Computed values

cubic Ba₃SrCl₈ in #221
functional: DFT (PBEsol)
volume: 30 Å³ per atom